Compound  Symmetry  Method  Remark  Result
Na2LiBi3S6  P2/m  DFT (PBEsol)  -  volume per atom 22.3 A^3/atom
magnesium metasilicate (MgSiO3)  R32  PBEsol+D3  doubtful  hole eff. mass (directional harmonic avg.) 2.671 m_0
SrAl2TiO6  P4/mmm  rigid-ion Morse (force field)  -  second-order elastic constant C11 207.1 GPa; second-order elastic constant C12 224.1 GPa; second-order elastic constant C13 131.5 GPa; second-order elastic constant C33 314.7 GPa; second-order elastic constant C44 36.18 GPa
LiPd2Cd  Fm-3m  DFT (PBE)  -  density of states N(E) averaged over approximately EF ± 0.2 eV 0.200 states/eV per atom; average electron speed at the Fermi level 9.752 10⁵ m/s